Calculated properties

Q: What does DFT-PBE give for SnGeSi2O8 (P2/m, No. 10) (+1% strain applied along the [010] axis)?
A: The average volume per atom is 9.6 Å^3/atom.

Task: estimate the DFT (LDA) result for RuFe3C4 (R3, No. 146) ((11-20) biaxial strain, ε = -0.75%).
Answer: strain energy Es 1.464 meV atom⁻¹ and mean in-plane normal stress in the tension-positive convention -3.585 GPa

Task: estimate the DFT-PBEsol result for MoB-type WB.
Answer: calculated electronic band gap 0.00 eV
When it is measured, the band gap is 0 eV (a metal, no gap).

Task: estimate the r2SCAN+D3(BJ) result for LiSb2 (Cmcm) (-0.75% biaxial strain in the (100) plane).
Answer: DOS within ~0.2 eV of EF 0.359 states/eV per atom

Q: What does SevenNet-l3i5 (machine-learned potential) give for RbNi4In6 (P-6m2, No. 187)?
A: The lowest Γ-point phonon frequency excluding acoustic modes (imaginary reported as negative) is 45.28 cm-1.

Task: estimate the SevenNet-l3i5 (machine-learned potential) result for Ga2GeSiO7 (Cm, No. 8).
Answer: average volume per atom 11.4 Å^3/atom

Task: estimate the GLLB-SC result for tetragonal rutile SnO2 (under 6 GPa pressure).
Answer: calculated electronic band gap 3.72 eV
As measured, SnO2 (rutile, P42/mnm) at ambient pressure has a band gap of 3.7 eV (0 K).

Q: What does DFT-r2SCAN give for CoCrF5 (Cmcm)?
A: The maximum local spin moment is 2.880 μ_B.

Task: estimate the DFT-PBEsol result for CdHgTe2 (P3m1, No. 156) (+0.5% strain applied along the [11-20] axis).
Answer: calculated electronic band gap 0.00 eV

Task: estimate the DFT-PBEsol result for CsSr2AsCl2 (P-6m2, No. 187) (+2.25% [0001]/[1-100] shear strain) (remark: without LO-TO splitting).
Answer: highest optical phonon frequency at Γ 184 cm-1

Q: What does WC give for In4PSb3 (P-4m2, No. 115)?
A: The lowest Γ-point phonon frequency excluding acoustic modes (imaginary reported as negative) is 33.71 cm-1.

Task: estimate the revPBE result for an isolated sheet of Sc2Se2Te.
Answer: electron band mass 0.64 m0

Task: estimate the HSE06@PBE result for Cd4ZnTe5 (Imm2, No. 44) (-3% equibiaxial strain in (001), other strain components zero).
Answer: calculated electronic band gap 1.61 eV
In experiments on Cd0.8Zn0.2Te (alloy, F-43m), the optical gap is 1.57 eV (300 K, transmission cut-on energy, optical transmission).

Task: estimate the DFT-PBE result for CrFeCo4Ge2 (R-3m, No. 166) (remark: doubtful).
Answer: DOS within ~0.2 eV of EF 0.362 states/eV per atom and spin polarisation near the Fermi level 68.50 %

Task: estimate the r2SCAN+D3(BJ) result for AuIn2Sb2 (P-1, No. 2) ((001) biaxial strain, ε = +1.5%).
Answer: DOS within ~0.2 eV of EF 0.344 states/eV per atom

Task: estimate the DFT-PBEsol result for half-Heusler NiTiSb (at the lattice parameters of NiMnSb).
Answer: DOS within ~0.2 eV of EF 1.035 states/eV per atom, ⟨vF⟩ 2.559 10⁵ m/s, maximum local spin moment 0.000 μ_B, intraband plasma frequency ωp (isotropic average) 3.714 eV and directionally averaged resistivity–mean free path product 10.51 10⁻¹⁶ Ω m²

Q: What does DFT (LDA) give for Cs2AgYF6 (P4/mmm, No. 123) (P4/mmm ordering, 33% unlike pairs)?
A: The ρ is 5.121 g/cc and the average nearest-neighbor distance is 2.310 angstrom.

Task: estimate the DFT-PBEsol result for CoMn2O4 (Fd-3m) (remark: not the ground state; doubtful).
Answer: DOS within ~0.4 eV of EF 0.650 states/eV per atom, spin polarisation near the Fermi level -95.77 % and maximum local spin moment 1.993 μ_B

Q: What does DFT-r2SCAN give for FeS (F-43m, No. 216)?
A: The DOS within ~0.2 eV of EF is 0.730 states/eV per atom, the ⟨vF⟩ is 4.665 10⁵ m/s, the spin polarisation near the Fermi level is 24.25 % and the maximum local spin moment is 1.002 μ_B.
Measurements on FeS (hexagonal) find an ordered moment of 4 μB (for Fe, neutron diffraction).

Q: What does DFT (LDA) give for TiNb (P3m1, No. 156) (remark: doubtful: it includes the strain energy of another functional's geometry)?
A: The formation enthalpy is 0.17 eV atom⁻¹.

Task: estimate the PET-MAD-S 1.6 (machine-learned potential) result for Al5Sb3As2 (I-4m2, No. 119).
Answer: lowest Γ-point phonon frequency excluding acoustic modes (imaginary reported as negative) 57.05 cm-1

Task: estimate the DFT (LDA) result for LaZn (Pm-3m, No. 221).
Answer: DOS within ~0.2 eV of EF 0.960 states/eV per atom, ⟨vF⟩ 4.561 10⁵ m/s, Hill-averaged shear modulus GH 27.34 GPa, E_VRH 70.63 GPa, elastic constant C11 79.53 GPa and elastic constant C12 44.91 GPa

Q: What does DFT-PBE give for Li2H2SbCl (Pm)?
A: The average volume per atom is 19.1 Å^3/atom.

Task: estimate the DFT-PBEsol result for BiGaS3 (P21/m).
Answer: calculated lowest direct band-gap energy E_dir 1.524 eV

Q: What does DFT-PBE give for Ruddlesden–Popper Sr3Ir2O7 (I4/mmm, No. 139)?
A: The DOS within ~0.4 eV of EF is 0.524 states/eV per atom.

Q: What does PET-OMAD-S (machine-learned potential) give for La2AgZnSb4 (P-4m2) (-1% biaxial strain in the (001) plane)?
A: The strain energy Es is 1.465 meV atom⁻¹ and the mean in-plane normal stress in the tension-positive convention is -0.958 GPa.

Task: estimate the rigid-ion Morse (force field) result for MgZn5O6 (P3m1) (+3% uniaxial strain along [1-100]).
Answer: average volume per atom 11.7 Å^3/atom

Q: What does DFT-r2SCAN give for W2Re (Fmmm, No. 69)?
A: The average volume per atom is 15.6 Å^3/atom.

Task: estimate the PBE+U result for Ag2CrMn3O8 (R-3m).
Answer: average volume per atom 12.0 Å^3/atom

Q: What does DFT-PBE give for VNbCN (P3m1, No. 156)?
A: The DOS within ~0.2 eV of EF is 0.531 states/eV per atom, the ⟨vF⟩ is 3.524 10⁵ m/s, the intraband plasma frequency ωp (isotropic average) is 4.360 eV, the basal-plane Drude plasma energy ħω_p is 4.360 eV, the bare c-axis plasma frequency ωp,c is 4.362 eV and the directionally averaged resistivity–mean free path product is 10.08 10⁻¹⁶ Ω m².

Task: estimate the DFT-PBE result for Mn2Cd2N (Cmmm).
Answer: formation enthalpy 0.11 eV atom⁻¹

Task: estimate the SCAN result for MgZn4O5 (I-4m2, No. 119) (under 7.5 GPa pressure).
Answer: electron band mass 0.24 m0